First-principles data

Task: estimate the RPBE ΔSCF on r2SCAN+rVV10 geometries result for a surface Mo atom (bonded to 10 Mo, and to N and Al of the adsorbate; 0.1 Å above the adsorbate-free surface's top heavy atom; one of 3 alike) beside intact adsorbed Al(NMe2)3 on uncovered (110) face of molybdenum (0.89 nm⁻² coverage) (remark: its lab check passed, but had no case like this).
Answer: core-level Mo 3d5/2 binding energy (from the Fermi level, calibrated to one measured line) 227.79 eV and core-level Mo 3d5/2 binding-energy shift (relative to the substrate's own line) -0.11 eV